First-principles data

Calculations on SiHCl₃ adsorbed on the F-precovered (14.5 nm⁻²), Si-terminated (112) surface of tetragonal WSi₂ (surface cell area 1.24 nm²) with rev-vdW-DF2 (remark: this method missed its lab check on clean surfaces; the surface itself rearranges; the layer rearranges into a lower form than its reference; the layer has a lower arrangement that the search missed; may include a further rebuilding of the surface) yield an adsorption energy (negative if bound) of -0.39 eV and a change in adsorption energy from the clean surface (positive if weaker) of 0.01 eV.

With ωB97M-V//r²SCAN+rVV10, we obtain for WF₆ on InP(100)(2×2) terminated by P dimers carrying one H per dimer (molecularly adsorbed at 0.72 per nm²) (remark: not checked against measurements) an adsorption energy (negative if bound) of -0.61 eV.

Calculations on HI adsorbed at Ir(111) with 2.5 nm⁻² of pre-adsorbed Me-amd (1.61 nm² cell, Me-amd: N,N'-dimethylacetamidinate) with r²SCAN+rVV10//rev-vdW-DF2 (remark: the same calculation in rev-vdW-DF2 missed its lab check on clean surfaces) yield an adsorption energy (negative if bound) of -0.67 eV.

With rev-vdW-DF2//r²SCAN+rVV10, we obtain for SiHCl₃ on hydroxylated hexagonal La₂O₃(0001) at 10.0 OH nm⁻² (molecularly adsorbed at 0.83 per nm²) (remark: not checked against measurements; one of several forms of this termination; the surface is metastable, as it has a lower form; at best metastable, as a reacted form is lower in r2SCAN+rVV10) an adsorption energy (negative if bound) of -1.88 eV.

With optB88-vdW//rev-vdW-DF2, we obtain for CH₄ on Ni/Si-terminated NiSi(111) with 5.2 preadsorbed CH₃ per nm² (surface cell area 1.16 nm²) (remark: the same calculation in rev-vdW-DF2 missed its lab check on clean surfaces) an adsorption energy (negative if bound) of -0.22 eV and a change in adsorption energy from the clean surface (positive if weaker) of -0.03 eV.

With RPBE//rev-vdW-DF2, we obtain for CH₃CH₂I(ads) on PF₃-precovered Rh(111) with a PF₃ areal density of 3.0 × 10^14 cm⁻² (surface cell area 1.01 nm²) (remark: the same calculation in rev-vdW-DF2 missed its lab check on clean surfaces) an adsorption energy (negative if bound) of -0.17 eV and a change in adsorption energy from the clean surface (positive if weaker) of 0.15 eV.

Calculations on HCOOH adsorbed on fluorinated β-Ga2O3(010), with 2.9 terminal F and 8.7 bridging F per nm² (coverage 0.73 per nm², intact) with ωB97M-V//r²SCAN+rVV10 (remark: not checked against measurements; the surface is metastable, as it has a lower form) yield an adsorption energy (negative if bound) of -1.64 eV.

Calculations on HNMe2 adsorbed on fluorinated bixbyite In2O3(111), with 10.1 F per nm² (molecularly adsorbed at 0.56 per nm²) with ωB97M-V//r²SCAN+rVV10 (remark: not checked against measurements; one of several forms of this termination) yield an adsorption energy (negative if bound) of -1.82 eV.

With optB88-vdW//rev-vdW-DF2, we obtain for SiH₂Cl₂ on Si-terminated MnP-type RhSi(011) (cell axes b < a < c) pre-covered with 10.1 F/nm² (surface cell area 1.58 nm²) (remark: the same calculation in rev-vdW-DF2 missed its lab check on clean surfaces; the surface itself rearranges; the layer rearranges into a lower form than its reference; the layer has a lower arrangement that the search missed; may include a further rebuilding of the surface) an adsorption energy (negative if bound) of -0.54 eV.

Calculations on Al(CH3CH(CH2)CH3)2(Me-amd) adsorbed on Al-terminated Ni2Al3(10-11) (Me-amd: N,N'-dimethylacetamidinate) with r²SCAN+rVV10//rev-vdW-DF2 (remark: the same calculation in rev-vdW-DF2 missed its lab check) yield an adsorption energy (negative if bound) of -2.49 eV and a formation energy (against Al(s), CH4(g), NH3(g) and H2(g)) of 7.15 eV.

Calculations on SiCl₄ adsorbed on the Si-terminated NiSi₂(111) surface pre-covered by 8.7 Cl nm⁻² (surface cell area 1.15 nm²) with optB88-vdW//rev-vdW-DF2 (remark: the same calculation in rev-vdW-DF2 missed its lab check on clean surfaces; the surface itself rearranges) yield an adsorption energy (negative if bound) of -0.48 eV and a change in adsorption energy from the clean surface (positive if weaker) of 0.03 eV.

With r²SCAN+rVV10, we obtain for SiHMe3 adsorbed on fluorinated rutile SnO2(110), with 4.7 terminal F and 4.7 bridging F per nm² (molecularly adsorbed at 0.78 per nm²) (remark: not checked against measurements; depends on the slab's thickness; at best metastable, as a reacted form is lower in r2SCAN+rVV10) an adsorption energy (negative if bound) of -0.53 eV.